According to RPBE//rev-vdW-DF2, the reaction CH3CH2OH* + F* → CH3CH2O* + HF* on Mo(110) precovered with 10.7 F per nm² (1.12 nm² cell) (remark: an adsorbed state may be short-lived; the layer has a lower arrangement that the search missed) has an activation barrier for the back reaction starting from separately adsorbed products of 0.63 eV.